Calculated properties

## In2ZnS4 (No. 39)
DFT-r2SCAN results
formation energy from the elements: -0.8 eV/atom

## ZrAl2BaO6 (No. 155)
DFT-PBEsol results
formation energy from the elements: -3.0 eV/atom